First-principles data

When the gas-phase protolysis Ti(CH3)Cl3 + HCOOH → Ti(HCOO)(CH3)Cl2 + HCl is calculated with ωB97X-D3(BJ), the reaction entropy at 298 K and 1 bar is -15.2 J/(mol K) and the zero-point contribution to the reaction enthalpy is -11.2 kJ/mol.